Computed values

crystal, space group, case, functional, electron work function [eV]
TaRe, Pm-3m, (210)-oriented surface, DFT (r2SCAN), 4.2